According to PBE+U, CaVGeO5 [C2/c] has a total magnetic moment per atom of 0.12 Bohr magnetons per atom.